Computed values

Within r²SCAN, Zr₂Ti₃Ge₄ [P2₁/c] (at 2 GPa) is found to have a longest Ti bond length in the first coordination shell of 3.248 Å and a volume change of -1.364 %.
Ti₂W₃Ni [C2] (at 2 GPa) was studied in r²SCAN, where its longest Ti bond length in the first coordination shell equals 3.029 Å and its volume change equals -0.918 %.
Within r²SCAN, TiNbGe₂Si₂ [C2] (-0.8% uniaxial strain along [010]) is found to have a longest Ti bond length in the first coordination shell of 3.300 Å and a mean lateral strain ε_lat of 0.087 %.
Within r²SCAN, Ti₃Ni₄Ge₄ [Immm] (+1% biaxial strain in the (001) plane) is found to have a longest Ti bond length in the first coordination shell of 2.807 Å and a (001) out-of-plane strain of -0.623 %.
Zr₄TiTaN₆ [Amm2] (-2% biaxial strain in the (100) plane) was studied in r²SCAN, where its longest Ti bond length in the first coordination shell equals 2.215 Å and its (100) out-of-plane strain equals 1.051 %.
Within PBEsol, Ti₅VAg₈ [Cmmm] (+2.4% biaxial strain in the (001) plane) (remark: not the ground state) is found to have a longest Ti bond length in the first coordination shell of 3.291 Å and a (001) out-of-plane strain of -1.496 %.
B19 TiAu [Pmma] (at 10 GPa) was studied in PBEsol, where its longest Ti bond length in the first coordination shell equals 2.865 Å and its volume change equals -5.641 %.
Within r²SCAN, Ti₃Al₇ [C2/m] (-1.2% biaxial strain in the (001) plane) is found to have a longest Ti bond length in the first coordination shell of 2.894 Å and a (001) out-of-plane strain of 0.659 %.
Within r2SCAN+rVV10, TaTiPtSe₆ [Cm] (at 2 GPa) is found to have a longest Ti bond length in the first coordination shell of 2.616 Å and a volume change of -5.050 %.
Hf2ZrTiO8 [C2/m] (+1.5% biaxial strain in the (001) plane) was studied in HSE06, where its longest Ti bond length in the first coordination shell equals 2.005 Å and its (001) out-of-plane strain equals -1.846 %.
Within r²SCAN, Ti2W5 [C2/m] (-1.6% uniaxial strain along [010]) is found to have a longest Ti bond length in the first coordination shell of 3.220 Å and a mean lateral strain ε_lat of 0.518 %.
Within r²SCAN, WTi2IrO8 [Cmm2] (at 10 GPa) is found to have a longest Ti bond length in the first coordination shell of 2.029 Å and a volume change of -3.575 %.